Computed values

When Al_{Ni} in AlNi [Pm3̄m] is calculated with PBEsol + dilute-defect thermodynamics with r2SCAN vibrations (remark: not checked against measurements), the log₁₀ of the thermal-equilibrium defect concentration per lattice site at 400 °C at exact stoichiometry is -14.5, the log₁₀ of the thermal-equilibrium defect concentration per lattice site at 400 °C for an 0.2 at.% Al excess is -8.6 and the log₁₀ of the thermal-equilibrium defect concentration per lattice site at 400 °C for an 0.2 at.% Ni excess is -17.4.

When Mo₂Hf [Fd3̄m] (r2SCAN structure) is calculated with LAK, the ballistic conductance per unit area across the (001) plane is 0.600 ×10¹⁵ S/m², the ballistic conductance per unit area across the (110) plane is 0.606 ×10¹⁵ S/m² and the ballistic conductance per unit area across the (111) plane is 0.594 ×10¹⁵ S/m².

When Pt migration by the vacancy mechanism in fcc Ir [Fm-3m] (path: the lowest for long-range travel, on Ir's site, paired with a vacancy of Ir) is calculated with RPBE, the diffusion energy barrier is 2.53 eV.

When a C atom (in C9H17HfN2; bonded to 3 H and N; one of 4 alike) of the adsorbed product of the step O-H* + HfCp(NMe2)3 → O-Hf(C5H5)(NMe2)2* + HNMe2 on hydroxyl-covered monoclinic HfO₂(1̄11) with OH densities of 2.3 nm⁻² (terminal) and 2.3 nm⁻² (bridging) (coverage 0.76 per nm²) is calculated with r2SCAN on r2SCAN+rVV10 geometries (remark: the product may have lower forms), the ground-state QTAIM charge of C is 0.31 e, the C Bader charge (core-hole state, incl. hole charge) is -0.80 e, the ΔN_Bader of the adsorbate (core-hole state minus ground state, overestimates charge transfer) is 0.15 and the CLS_max − CLS_min for C 1s over like atoms (initial state) is 0.17 eV.

When tricarbonyl(trimethylenemethane)ruthenium adsorbed on a full inhibitor layer of 1,2,4-triazole (bound by triazole → C2H3N3*; 3.8 per nm²), less one molecule per cell, on clean (0001) surface of ruthenium (1.57 nm² cell) is calculated with transition-state theory on optB88-vdW//r2SCAN+rVV10 (remark: not checked against measurements; it binds more strongly between the inhibitors; with estimated vibrations), the molecular desorption activation energy from the local Arrhenius slope at 250 °C is 0.81 eV, the base-10 logarithm of the rate constant for desorption of the intact molecule in s⁻¹ at 150 °C is 7.9, the base-10 logarithm of the rate constant for desorption of the intact molecule in s⁻¹ at 250 °C is 9.7 and the base-10 logarithm of the rate constant for desorption of the intact molecule in s⁻¹ at 350 °C is 11.0.

We ran r2SCAN-D4//PBE0-D3(BJ) on the gas-phase reaction Mo(N(CH3)2)4 → MoH(N(CH3)2)3 + CH3NCH2 (remark: the same calculation in ωB97M-V missed its lab check on main-group barriers; the saddle lies below the separated products; the products need a change of spin) and found that its Eyring activation enthalpy at 298 K (single step) is 95.0 kJ/mol.

When an In atom (bonded to 5 O; 3.16 Å from the defect) at an O vacancy holding one H (charge +1; as H on metal; the missing O was bonded to 1 In and 2 Ga; nearest metals Ga at 1.9 Å, Ga at 2.0 Å, In at 2.3 Å, In at 3.3 Å and Ga at 3.5 Å) in In-Ga-O in the amorphous phase (In:Ga at. ratio 1:2) is calculated with LAK on r2SCAN geometries (remark: such values missed their lab check, which had only other elements; a learned potential made the glass), the quadrupole coupling constant C_Q of ¹¹⁵In is -197 MHz.

When the binding of the C₆H₄NO₂⁻ anion to [Zn(H₂O)₆]²⁺ yielding [Zn(C₆H₄NO₂)(H₂O)₄]⁺ + 2 H₂O in water (ligand, in any protonation state: picolinate) is calculated with PBE0-D3(BJ)/SMD//B3LYP-D4 with 12 explicit outer waters (remark: the same calculation in ωB97M-V/SMD missed its lab check; the method's mean absolute error on like measurements is 2.2 log units), the decadic logarithm of the complexation constant at 25 °C is 8.5.

We ran r2SCAN-D4//PBE0-D3(BJ) on the gas-phase reaction TiCp2(OiPr)2 → TiCp2(OiPr) + OiPr (remark: not checked against measurements) and found that its bond dissociation enthalpy at 298 K is 287.5 kJ/mol.

When the gas-phase reaction Mn(iPr-amd)2 + NH3 → Mn(NH2)(iPr-amd) + HiPr-amd (iPr-amd: N,N'-diisopropylacetamidinato) is calculated with transition-state theory on ωB97M-V//PBE0-D3(BJ) (remark: not checked against measurements; the saddle lies below the separated products; the reactants first form a complex; the barrier from the reactants' complex may be much higher), the lg(k′/s⁻¹) at 200 °C and 100 Pa coreactant partial pressure, pseudo-first-order is -0.6, the lg(k′/s⁻¹) at 300 °C and 100 Pa coreactant partial pressure, pseudo-first-order is 1.3 and the lg(k′/s⁻¹) at 400 °C and 100 Pa coreactant partial pressure, pseudo-first-order is 2.1.

We ran HSE06 hybrid DFT on HfTe₃ [P2₁/m] (r2SCAN structure, axes b < a < c) (remark: without dispersion, so weakly bound layers or chains may lie too far apart) and found that its resistivity scaling figure of merit ρλ (constant-λ approximation, from orientation-averaged σ) is 38.9 ×10⁻¹⁶ Ω m².

When gaseous Rh(C5Me5)(C2H4) (name: (ethylene)(pentamethylcyclopentadienyl)rhodium) is calculated with ωB97M-V//ωB97X-D3(BJ) (remark: not checked against measurements), the vertical IE is 6.32 eV, the IP_ad is 5.93 eV, the vertical electron affinity (VEA) is 0.30 eV, the EA (adiabatic) is 0.78 eV and the anion vertical detachment energy is 1.10 eV.